Crystal	Space group	System	Theory	Remark	Result
BaMg₂NiGa	P4/mmm, tetragonal	-	DFT (r2SCAN)	-	field gradient Vzz (Ba) 0.50 ×10²¹ V/m²; field gradient's asymmetry (Ba) 0.00; quadrupole coupling size (Ba) 2.88 MHz; highest NQR line (Ba) 1.44 MHz; field gradient Vzz (Mg) -3.61 ×10²¹ V/m²; field gradient's asymmetry (Mg) 0.25
YRh₂Ir	R3̄m, rhombohedral	-	DFT (r2SCAN)	-	field gradient's asymmetry (Rh) 0.29
CoNiPt₂	P4/mmm, tetragonal	-	r²SCAN+SOC	-	magnetic anisotropy constant 2.18 MJ/m³; magnetic anisotropy energy 0.36 meV per magnetic atom; magnetic anisotropy field 6.6 T; magnetic hardness parameter 2.00; bound on the energy product 137 kJ/m³
wolframite-type gallium tantalate	P2/c, monoclinic	Cl-for-O substitution (Cl_O), 4g site at (0.23, 0.11, 0.92), under growth conditions most favorable to the defect	r²SCAN with HSE06 band edges	-	formation energy with Fermi level at valence band top (charge +1) -1.14 eV
Sc2AuAl	Amm2	-	DFT (r2SCAN)	-	field gradient Vzz (Au) 31.9 ×10²¹ V/m²; field gradient's asymmetry (Au) 0.20; quadrupole coupling size (Au) 422 MHz; highest NQR line (Au) 212 MHz
Sc₂Co	I4/mcm, tetragonal	-	r²SCAN+SOC	-	magnetic anisotropy constant -0.25 MJ/m³; magnetic anisotropy energy -0.086 meV per magnetic atom
ScInTe₃	Cmc2₁, orthorhombic	In self-interstitial (Inᵢ)	hybrid DFT (HSE06)	further charges may be stable	transition level above valence band (+3/+2) 0.03 eV; transition level below conduction band (+3/+2) 1.13 eV; transition level above valence band (+2/+1) 0.23 eV; transition level below conduction band (+2/+1) 0.93 eV
Zr6FeAu2	P-62m	-	r²SCAN+SOC	-	orbital moments (spins along c, Fe) 0.018 μB; orbital moments (spins along a, Fe) 0.030 μB